1. h-boron nitride, boron-on-nitrogen antisite paired with a nitrogen-site vacancy (B_N–V_N), at the measured lattice, charge 0, spin 1/2, about Cs symmetry, nucleus: N with 3 B at 1.44 to 1.45 Å, 3.59 Å from the atom with the most spin, mean of 2 alike: r2SCAN on HSE06 geometries quadrupole coupling eQVzz/h of ¹⁴N -0.03 MHz, net spin on the atom (in its Voronoi cell) 0.018 electrons
2. 2H-aluminium nitride, scandium atom occupying an aluminum lattice site paired with an aluminum-site vacancy (Sc_Al–V_Al), charge -2, spin 1/2, about C1 symmetry, nucleus: N with 3 Al at 1.87 to 1.89 Å, with the most spin: r2SCAN on HSE06 geometries quadrupole coupling eQVzz/h of ¹⁴N 5.11 MHz, net spin on the atom (in its Voronoi cell) 0.778 electrons